the gas-phase reaction GeH3(NEt2) → GeH2(NEt2) + H was studied in a collision-limit estimate on CCSD(T)//PBE0-D3(BJ) (remark: not checked against measurements), where its log10 of the upper limit to the high-pressure-limit rate constant (s⁻¹) at 200 °C equals -20.3, its log10 of the upper limit to the high-pressure-limit rate constant (s⁻¹) at 300 °C equals -13.8 and its log10 of the upper limit to the high-pressure-limit rate constant (s⁻¹) at 400 °C equals -9.2.
Within a collision-limit estimate on r2SCAN-D4//PBE0-D3(BJ), the gas-phase reaction AsH2(SMe) → AsH2 + SMe (remark: not checked against measurements) is found to have a log10 of the upper limit to the high-pressure-limit rate constant (s⁻¹) at 200 °C of -7.6, a log10 of the upper limit to the high-pressure-limit rate constant (s⁻¹) at 300 °C of -3.2 and a log10 of the upper limit to the high-pressure-limit rate constant (s⁻¹) at 400 °C of -0.1.
the gas-phase reaction WCl(OH)5 → WCl(OH)4 + OH was studied in a collision-limit estimate on PBE0-D3(BJ) (remark: not checked against measurements), where its log10 of the upper limit to the high-pressure-limit rate constant (s⁻¹) at 200 °C equals -15.1, its log10 of the upper limit to the high-pressure-limit rate constant (s⁻¹) at 300 °C equals -9.3 and its log10 of the upper limit to the high-pressure-limit rate constant (s⁻¹) at 400 °C equals -5.2.
the gas-phase reaction PtMe2(cod) → PtMe(cod) + Me (cod: 1,5-cyclooctadiene) was studied in a collision-limit estimate on ωB97M(2)//PBE0-D3(BJ) (remark: not checked against measurements), where its log10 of the upper limit to the high-pressure-limit rate constant (s⁻¹) at 200 °C equals -14.8, its log10 of the upper limit to the high-pressure-limit rate constant (s⁻¹) at 300 °C equals -8.9 and its log10 of the upper limit to the high-pressure-limit rate constant (s⁻¹) at 400 °C equals -4.7.
Within a collision-limit estimate on PBE0-D3(BJ), the gas-phase reaction TaCl5 → TaCl4 + Cl (remark: not checked against measurements) is found to have a log10 of the upper limit to the high-pressure-limit rate constant (s⁻¹) at 200 °C of -21.3, a log10 of the upper limit to the high-pressure-limit rate constant (s⁻¹) at 300 °C of -14.5 and a log10 of the upper limit to the high-pressure-limit rate constant (s⁻¹) at 400 °C of -9.8.
the gas-phase reaction Fe(CO)4(thf) → Fe(CO)4 + THF (thf: tetrahydrofuran) was studied in a collision-limit estimate on PBE0-D3(BJ) (remark: not checked against measurements; a ground state's spin is unsure; at the collision or kT/h limit), where its log10 of the upper limit to the high-pressure-limit rate constant (s⁻¹) at 200 °C equals 13.0, its log10 of the upper limit to the high-pressure-limit rate constant (s⁻¹) at 300 °C equals 13.1 and its log10 of the upper limit to the high-pressure-limit rate constant (s⁻¹) at 400 °C equals 13.1.
Within a collision-limit estimate on ωB97M-V//PBE0-D3(BJ), the gas-phase reaction [CuBr]2 → 2 CuBr (remark: not checked against measurements) is found to have a log10 of the upper limit to the high-pressure-limit rate constant (s⁻¹) at 200 °C of -6.8, a log10 of the upper limit to the high-pressure-limit rate constant (s⁻¹) at 300 °C of -2.7 and a log10 of the upper limit to the high-pressure-limit rate constant (s⁻¹) at 400 °C of 0.2.
Within a collision-limit estimate on r2SCAN-D4//PBE0-D3(BJ), the gas-phase reaction [V(OH)4]2 → 2 V(OH)4 (remark: not checked against measurements; a ground state's spin is unsure) is found to have a log10 of the upper limit to the high-pressure-limit rate constant (s⁻¹) at 200 °C of 9.6, a log10 of the upper limit to the high-pressure-limit rate constant (s⁻¹) at 300 °C of 11.5 and a log10 of the upper limit to the high-pressure-limit rate constant (s⁻¹) at 400 °C of 12.9.
Within a collision-limit estimate on CCSD(T)//PBE0-D3(BJ), the gas-phase reaction V(NH2)4 → V(NH2)3 + NH2 (remark: not checked against measurements; a large T1 diagnostic) is found to have a log10 of the upper limit to the high-pressure-limit rate constant (s⁻¹) at 200 °C of -17.1, a log10 of the upper limit to the high-pressure-limit rate constant (s⁻¹) at 300 °C of -10.8 and a log10 of the upper limit to the high-pressure-limit rate constant (s⁻¹) at 400 °C of -6.3.
Within a collision-limit estimate on r2SCAN-D4//PBE0-D3(BJ), the gas-phase reaction [Y(NEtMe)3]2 → 2 Y(NEtMe)3 (remark: not checked against measurements) is found to have a log10 of the upper limit to the high-pressure-limit rate constant (s⁻¹) at 200 °C of -5.2, a log10 of the upper limit to the high-pressure-limit rate constant (s⁻¹) at 300 °C of -0.8 and a log10 of the upper limit to the high-pressure-limit rate constant (s⁻¹) at 400 °C of 2.3.
the gas-phase reaction CoCp(C4H6) → CoCp + butadiene (C4H6: butadiene) was studied in a collision-limit estimate on ωB97M(2)//PBE0-D3(BJ) (remark: not checked against measurements; far from the other functionals), where its log10 of the upper limit to the high-pressure-limit rate constant (s⁻¹) at 200 °C equals -25.6, its log10 of the upper limit to the high-pressure-limit rate constant (s⁻¹) at 300 °C equals -17.6 and its log10 of the upper limit to the high-pressure-limit rate constant (s⁻¹) at 400 °C equals -12.0.
the gas-phase reaction TeMe(CF3) → TeMe + CF3 was studied in a collision-limit estimate on PBE0-D3(BJ) (remark: not checked against measurements; spin-orbit coupling is treated only roughly), where its log10 of the upper limit to the high-pressure-limit rate constant (s⁻¹) at 200 °C equals -4.7, its log10 of the upper limit to the high-pressure-limit rate constant (s⁻¹) at 300 °C equals -0.8 and its log10 of the upper limit to the high-pressure-limit rate constant (s⁻¹) at 400 °C equals 2.0.